Relaxed structures from a DFT study of N on C's site at the 90° Shockley partial in C (Fd-3m)

They can include metastable forms and reference structures, such as a clean host or a free molecule. Learned potentials proposed many of the starting structures, and made any amorphous part.

The defect in the dipole's cell (C575N, net moment 1 μB), relaxed in r2SCAN:
576
Lattice="12.3639 -12.4029 0.0097 13.8274 12.4029 -0.0127 0 0 10.0687" pbc="T T T"
C 12.923 -10.569 0.013
C 14.336 -10.036 0.015
C 9.909 -8.527 0.009
C 14.277 -8.492 0.012
C 11.361 -7.994 0.01
C 15.701 -7.959 0.009
C 6.917 -6.47 0.01
C 11.338 -6.442 0.009
C 15.688 -6.433 0.009
C 12.797 -5.925 0.01
C 17.13 -5.925 0.003
C 12.817 -4.38 0.011
C 17.147 -4.406 0.01
C 5.402 -3.851 0.002
C 14.283 -3.872 0.011
C 18.593 -3.92 0.019
C 9.895 -3.845 0.006
C 18.63 -2.393 0.033
C 9.958 -2.289 0.01
C 14.349 -2.33 0.012
C 2.362 -1.815 0.013
C 11.476 -1.79 0.01
C 15.815 -1.832 0.011
C 15.939 -0.284 0.01
C 2.197 -0.247 0.03
C 11.626 -0.244 0.021
C 0.709 0.264 0.012
C 4.981 0.317 0.045
C 13.109 0.26 0.011
C 13.25 1.806 0.01
C 22.367 1.757 0
C 4.833 1.894 0.006
C 8.997 1.931 0.018
C 19.246 2.203 0.024
C 14.74 2.314 0.008
C 23.807 2.327 -0.001
C 10.43 2.378 0.008
C 19.263 3.799 0.009
C 10.486 3.903 0.005
C 14.815 3.859 0.006
C 20.752 4.34 0.002
C 11.933 4.396 0.003
C 16.3 4.364 0.006
C 11.956 5.927 0.001
C 16.319 5.92 0.002
C 7.638 5.952 -0.004
C 9.08 6.441 0.006
C 13.402 6.44 -0.001
C 17.789 6.438 0.002
C 9.077 7.952 0.015
C 13.385 7.981 -0.004
C 17.769 8.006 -0.003
C 10.504 8.464 -0.009
C 14.823 8.504 -0.004
C 14.759 10.052 -0.006
C 20.069 -1.935 0.097
C 8.775 0.448 0.175
C 20.372 -0.468 0.364
C 7.273 0.459 0.843
C 21.891 -0.446 1.07
C 6.946 1.946 1.139
C 7.661 -3.817 1.234
C 7.673 -2.234 1.204
C 22.116 -1.941 1.247
C 24.743 0.244 1.241
C 8.326 2.477 1.249
C 5.481 4.461 1.231
C 12.594 10.033 1.246
C 10.749 -10.589 1.264
C 12.175 -10.052 1.269
C 12.107 -8.506 1.268
C 16.425 -8.468 1.261
C 9.146 -8.031 1.267
C 13.543 -7.981 1.269
C 9.127 -6.454 1.264
C 13.524 -6.44 1.268
C 17.842 -6.436 1.255
C 19.285 -5.953 1.264
C 6.178 -5.944 1.268
C 10.601 -5.928 1.268
C 14.97 -5.924 1.267
C 19.291 -4.453 1.275
C 6.17 -4.351 1.258
C 10.616 -4.367 1.268
C 14.991 -4.39 1.268
C 20.722 -3.966 1.305
C 12.101 -3.861 1.27
C 16.442 -3.892 1.268
C 20.719 -2.471 1.335
C 16.5 -2.356 1.269
C 3.131 -2.323 1.273
C 12.168 -2.314 1.273
C 17.949 -1.879 1.276
C 4.59 -1.762 1.282
C 13.656 -1.808 1.271
C 9.262 -1.741 1.251
C 13.781 -0.262 1.272
C 18.068 -0.32 1.251
C 4.437 -0.199 1.342
C 9.514 -0.19 1.314
C 15.263 0.242 1.266
C 2.893 0.292 1.302
C 10.971 0.282 1.287
C 19.895 1.685 1.322
C 11.1 1.832 1.272
C 15.436 1.786 1.267
C 2.713 1.856 1.267
C 21.534 2.214 1.262
C 12.564 2.33 1.269
C 16.967 2.281 1.267
C 4.1 2.405 1.259
C 17.027 3.835 1.265
C 21.49 3.812 1.257
C 12.636 3.872 1.264
C 8.346 3.962 1.257
C 18.527 4.33 1.271
C 9.785 4.427 1.261
C 14.102 4.38 1.263
C 9.8 5.939 1.264
C 14.126 5.924 1.26
C 18.533 5.917 1.262
C 11.238 6.441 1.259
C 15.587 6.44 1.259
C 11.226 7.966 1.255
C 15.567 7.993 1.256
C 12.651 8.492 1.253
C 17.022 8.525 1.257
C 14.005 10.566 1.25
C 13.857 12.137 1.25
C 19.535 0.151 1.441
C 7.37 -0.158 2.317
C 22.494 0.197 2.427
C 6.205 2.472 2.435
C 12.926 -10.568 2.528
C 14.337 -10.034 2.532
C 9.905 -8.531 2.524
C 14.277 -8.493 2.528
C 11.359 -7.997 2.525
C 15.7 -7.966 2.525
C 6.917 -6.47 2.526
C 11.337 -6.443 2.526
C 15.687 -6.44 2.525
C 8.39 -5.928 2.52
C 12.798 -5.926 2.527
C 17.123 -5.936 2.519
C 12.818 -4.381 2.527
C 17.137 -4.426 2.525
C 8.395 -4.342 2.511
C 18.576 -3.96 2.527
C 14.284 -3.873 2.527
C 5.433 -3.822 2.522
C 9.89 -3.838 2.527
C 18.594 -2.476 2.538
C 22.827 -2.405 2.515
C 9.942 -2.279 2.533
C 14.351 -2.331 2.528
C 5.391 -2.221 2.514
C 2.354 -1.818 2.526
C 11.469 -1.786 2.536
C 15.815 -1.833 2.526
C 7.02 -1.699 2.451
C 15.936 -0.284 2.519
C 24.04 -0.295 2.471
C 2.191 -0.246 2.535
C 17.397 0.187 2.494
C 0.713 0.264 2.517
C 13.11 0.261 2.541
C 17.653 1.737 2.543
C 13.253 1.807 2.53
C 22.337 1.757 2.493
C 4.808 1.943 2.525
C 8.965 1.88 2.518
C 14.743 2.314 2.527
C 23.798 2.318 2.505
C 10.415 2.355 2.526
C 19.261 3.806 2.547
C 10.477 3.892 2.521
C 14.817 3.859 2.523
C 6.202 3.968 2.472
C 20.754 4.341 2.522
C 11.93 4.389 2.521
C 16.303 4.364 2.523
C 7.632 4.457 2.508
C 11.954 5.923 2.518
C 16.322 5.923 2.518
C 7.639 5.956 2.519
C 9.083 6.438 2.526
C 13.4 6.438 2.517
C 17.797 6.445 2.519
C 9.08 7.942 2.537
C 13.384 7.98 2.512
C 17.78 8.023 2.513
C 10.502 8.468 2.516
C 14.821 8.503 2.512
C 14.755 10.049 2.509
C 11.853 10.546 2.499
C 19.978 -1.947 2.632
C 11.617 -0.243 2.553
C 8.821 0.318 2.555
C 19.247 2.224 2.575
C 5.03 0.446 2.697
C 19.654 -0.464 2.919
C 6.52 0.454 3.376
C 18.147 -0.448 3.624
C 21.955 -0.32 3.72
C 24.736 0.245 3.745
C 6.849 1.934 3.671
C 10.741 -10.591 3.777
C 12.171 -10.054 3.784
C 12.105 -8.507 3.785
C 16.423 -8.462 3.788
C 9.157 -8.013 3.784
C 13.542 -7.983 3.786
C 9.135 -6.446 3.78
C 13.523 -6.441 3.786
C 17.844 -6.436 3.775
C 6.178 -5.945 3.784
C 10.605 -5.924 3.783
C 14.968 -5.927 3.785
C 19.286 -5.946 3.787
C 6.17 -4.354 3.779
C 10.62 -4.367 3.784
C 14.989 -4.395 3.786
C 19.293 -4.444 3.795
C 20.729 -3.959 3.809
C 12.104 -3.86 3.786
C 16.437 -3.901 3.785
C 7.657 -3.818 3.77
C 20.721 -2.456 3.835
C 16.491 -2.376 3.786
C 3.121 -2.332 3.779
C 12.174 -2.315 3.789
C 7.666 -2.231 3.752
C 17.926 -1.929 3.773
C 22.097 -1.896 3.765
C 4.559 -1.763 3.777
C 13.665 -1.807 3.788
C 9.223 -1.741 3.811
C 13.8 -0.262 3.792
C 4.288 -0.192 3.839
C 15.288 0.243 3.783
C 2.842 0.287 3.804
C 10.921 0.289 3.823
C 20.129 1.717 3.845
C 11.091 1.833 3.791
C 15.441 1.787 3.787
C 2.708 1.859 3.785
C 12.563 2.328 3.786
C 16.961 2.284 3.786
C 21.584 2.287 3.784
C 4.1 2.42 3.786
C 8.29 2.396 3.759
C 17.026 3.839 3.784
C 21.524 3.843 3.777
C 8.329 3.925 3.767
C 12.635 3.871 3.781
C 18.524 4.341 3.791
C 9.776 4.408 3.777
C 14.103 4.378 3.78
C 5.484 4.457 3.752
C 9.795 5.927 3.78
C 14.126 5.923 3.776
C 18.532 5.921 3.781
C 11.237 6.433 3.775
C 15.586 6.438 3.776
C 11.227 7.959 3.77
C 15.566 7.99 3.772
C 12.651 8.491 3.768
C 17.018 8.52 3.771
C 12.595 10.034 3.761
C 14.008 10.567 3.764
C 13.861 12.137 3.755
C 9.368 -0.194 3.86
C 20.505 0.171 3.958
C 6.428 -0.177 4.83
C 12.924 -10.569 5.047
C 14.336 -10.036 5.05
C 9.91 -8.526 5.043
C 14.277 -8.492 5.046
C 11.362 -7.993 5.045
C 15.701 -7.959 5.044
C 6.919 -6.468 5.045
C 11.339 -6.441 5.044
C 15.689 -6.432 5.043
C 8.393 -5.93 5.037
C 12.799 -5.924 5.045
C 17.13 -5.925 5.038
C 8.4 -4.351 5.028
C 12.819 -4.379 5.045
C 17.149 -4.405 5.044
C 5.402 -3.851 5.037
C 14.287 -3.871 5.045
C 9.896 -3.844 5.041
C 22.833 -2.422 5.021
C 5.343 -2.293 5.027
C 9.959 -2.289 5.044
C 14.357 -2.327 5.046
C 2.362 -1.815 5.047
C 11.477 -1.79 5.045
C 15.831 -1.831 5.041
C 6.796 -1.725 4.962
C 15.999 -0.29 5.018
C 24.093 -0.289 5.003
C 17.556 0.194 4.989
C 22.647 0.188 4.964
C 0.709 0.264 5.045
C 13.115 0.26 5.045
C 17.698 1.736 5.02
C 13.254 1.806 5.045
C 22.372 1.758 5.032
C 4.833 1.894 5.041
C 14.745 2.313 5.042
C 23.809 2.327 5.033
C 10.43 2.378 5.043
C 6.207 2.452 4.968
C 19.269 3.806 5.049
C 10.486 3.903 5.039
C 14.817 3.858 5.04
C 6.198 3.959 5.001
C 20.756 4.345 5.037
C 7.631 4.447 5.024
C 11.933 4.396 5.038
C 16.303 4.362 5.04
C 11.956 5.927 5.035
C 16.32 5.919 5.037
C 7.638 5.951 5.032
C 9.082 6.436 5.04
C 13.402 6.44 5.034
C 17.79 6.439 5.037
C 9.08 7.942 5.048
C 13.385 7.981 5.03
C 17.769 8.006 5.031
C 10.506 8.461 5.024
C 14.823 8.505 5.03
C 14.759 10.052 5.028
C 11.861 10.542 5.014
C 18.596 -3.92 5.054
C 18.636 -2.392 5.062
C 20.083 -1.941 5.126
C 2.197 -0.247 5.064
C 11.628 -0.244 5.056
C 4.98 0.317 5.08
C 8.997 1.931 5.053
C 19.261 2.216 5.064
C 8.774 0.448 5.21
C 20.414 -0.46 5.384
C 7.273 0.459 5.877
C 21.912 -0.449 6.104
C 7.673 -2.234 6.238
C 6.946 1.946 6.174
C 10.751 -10.588 6.298
C 12.176 -10.051 6.304
C 12.108 -8.505 6.303
C 16.425 -8.467 6.296
C 9.148 -8.03 6.302
C 13.544 -7.98 6.304
C 9.128 -6.453 6.299
C 13.526 -6.438 6.303
C 17.843 -6.433 6.291
C 6.179 -5.943 6.303
C 10.602 -5.927 6.302
C 14.972 -5.921 6.302
C 19.285 -5.949 6.301
C 6.17 -4.351 6.293
C 10.618 -4.367 6.302
C 14.995 -4.386 6.303
C 19.293 -4.446 6.312
C 20.729 -3.974 6.333
C 12.103 -3.86 6.304
C 16.449 -3.886 6.303
C 7.662 -3.816 6.268
C 3.131 -2.322 6.307
C 12.171 -2.313 6.306
C 16.511 -2.348 6.304
C 17.967 -1.867 6.313
C 22.129 -1.945 6.278
C 4.59 -1.762 6.316
C 13.664 -1.807 6.303
C 9.263 -1.741 6.285
C 13.799 -0.263 6.298
C 18.123 -0.32 6.303
C 9.515 -0.19 6.348
C 15.3 0.242 6.287
C 24.745 0.244 6.274
C 2.892 0.293 6.336
C 10.972 0.282 6.321
C 11.101 1.832 6.305
C 15.45 1.784 6.296
C 2.713 1.856 6.302
C 21.542 2.213 6.298
C 12.565 2.33 6.303
C 16.98 2.274 6.298
C 4.101 2.405 6.293
C 8.326 2.477 6.284
C 17.032 3.832 6.297
C 21.494 3.813 6.292
C 12.636 3.872 6.298
C 8.346 3.962 6.292
C 18.53 4.332 6.307
C 9.785 4.427 6.296
C 14.103 4.379 6.297
C 5.482 4.463 6.266
C 9.801 5.937 6.299
C 14.126 5.924 6.294
C 18.534 5.919 6.297
C 11.238 6.44 6.293
C 15.587 6.44 6.293
C 11.227 7.966 6.289
C 15.567 7.993 6.291
C 12.652 8.492 6.287
C 17.022 8.525 6.291
C 12.595 10.032 6.279
C 14.005 10.566 6.284
C 13.857 12.137 6.283
C 20.737 -2.488 6.355
C 4.437 -0.199 6.376
C 19.919 1.684 6.362
C 19.596 0.134 6.462
C 7.37 -0.158 7.351
C 8.395 -4.342 7.546
C 5.391 -2.221 7.548
C 7.02 -1.699 7.485
C 24.047 -0.294 7.507
C 22.514 0.196 7.466
C 22.345 1.756 7.529
C 23.801 2.319 7.54
C 6.205 2.472 7.47
C 6.202 3.969 7.507
C 7.632 4.458 7.543
C 13.384 7.98 7.547
C 17.779 8.023 7.548
C 14.821 8.503 7.547
C 14.755 10.05 7.544
C 11.857 10.546 7.534
C 12.926 -10.568 7.563
C 14.337 -10.033 7.567
C 9.906 -8.53 7.558
C 14.278 -8.492 7.562
C 11.36 -7.996 7.56
C 15.702 -7.964 7.559
C 6.918 -6.47 7.56
C 11.338 -6.443 7.56
C 15.689 -6.436 7.559
C 8.391 -5.928 7.554
C 12.798 -5.925 7.561
C 17.127 -5.929 7.554
C 12.819 -4.38 7.561
C 17.143 -4.413 7.561
C 14.286 -3.871 7.561
C 18.583 -3.934 7.568
C 5.433 -3.822 7.557
C 9.89 -3.838 7.561
C 18.612 -2.429 7.579
C 22.833 -2.405 7.55
C 9.943 -2.279 7.566
C 14.355 -2.329 7.561
C 20.023 -1.938 7.63
C 2.353 -1.817 7.56
C 11.47 -1.786 7.569
C 15.824 -1.829 7.561
C 15.948 -0.28 7.551
C 2.191 -0.246 7.57
C 11.62 -0.243 7.583
C 17.437 0.2 7.561
C 0.713 0.264 7.552
C 8.822 0.318 7.589
C 13.116 0.262 7.569
C 17.664 1.74 7.582
C 13.255 1.806 7.561
C 4.808 1.944 7.56
C 8.966 1.88 7.552
C 19.25 2.218 7.608
C 14.747 2.312 7.557
C 10.415 2.355 7.56
C 19.264 3.805 7.581
C 10.478 3.892 7.556
C 14.818 3.858 7.555
C 20.755 4.34 7.557
C 11.93 4.389 7.555
C 16.304 4.362 7.555
C 11.954 5.923 7.552
C 16.322 5.923 7.552
C 7.639 5.959 7.554
C 9.083 6.439 7.562
C 13.4 6.438 7.551
C 17.797 6.445 7.553
C 9.082 7.944 7.571
C 10.504 8.468 7.552
N 19.956 -0.501 7.737
C 5.03 0.446 7.731
C 6.521 0.454 8.41
C 6.849 1.935 8.705
C 10.742 -10.591 8.812
C 12.172 -10.054 8.819
C 12.105 -8.507 8.82
C 16.424 -8.461 8.822
C 9.156 -8.016 8.818
C 13.543 -7.982 8.821
C 9.134 -6.448 8.815
C 13.523 -6.441 8.82
C 17.845 -6.433 8.809
C 6.178 -5.946 8.819
C 10.604 -5.925 8.818
C 14.969 -5.926 8.819
C 19.286 -5.941 8.82
C 6.169 -4.354 8.813
C 10.619 -4.367 8.818
C 14.988 -4.394 8.82
C 19.293 -4.435 8.829
C 12.104 -3.861 8.82
C 16.436 -3.898 8.821
C 20.728 -3.949 8.841
C 7.657 -3.818 8.804
C 16.49 -2.377 8.825
C 3.121 -2.331 8.813
C 12.174 -2.315 8.822
C 7.666 -2.231 8.786
C 17.934 -1.893 8.831
C 22.106 -1.892 8.805
C 4.559 -1.763 8.812
C 13.663 -1.807 8.82
C 9.224 -1.741 8.845
C 17.949 -0.418 8.81
C 13.795 -0.261 8.822
C 21.978 -0.315 8.768
C 15.276 0.245 8.817
C 24.738 0.245 8.783
C 2.842 0.287 8.839
C 11.092 1.832 8.824
C 15.436 1.789 8.819
C 2.708 1.86 8.819
C 12.563 2.328 8.818
C 16.956 2.288 8.821
C 21.58 2.277 8.816
C 4.1 2.421 8.82
C 8.291 2.396 8.793
C 17.023 3.839 8.818
C 21.52 3.837 8.812
C 8.329 3.926 8.801
C 12.636 3.871 8.815
C 18.523 4.339 8.824
C 9.776 4.409 8.812
C 14.103 4.378 8.813
C 5.485 4.459 8.786
C 9.795 5.929 8.815
C 14.126 5.923 8.81
C 18.531 5.921 8.814
C 11.237 6.434 8.81
C 15.586 6.438 8.81
C 11.227 7.96 8.806
C 15.566 7.99 8.806
C 12.651 8.491 8.804
C 17.017 8.52 8.806
C 12.595 10.035 8.798
C 14.008 10.567 8.8
C 13.861 12.137 8.791
C 20.728 -2.439 8.867
C 4.288 -0.192 8.873
C 9.368 -0.194 8.893
C 20.51 0.147 8.927
C 10.922 0.289 8.855
C 20.115 1.694 8.858
C 6.428 -0.177 9.864
C 6.796 -1.725 9.997
C 24.091 -0.288 10.044
C 22.644 0.192 10.009
C 6.207 2.452 10.002
C 6.198 3.959 10.035
C 8.392 -5.932 10.071
C 8.399 -4.352 10.062
C 22.831 -2.42 10.06
C 5.343 -2.294 10.061
C 17.45 0.198 10.057
C 17.666 1.738 10.064
C 7.631 4.448 10.057
C 11.859 10.543 10.053
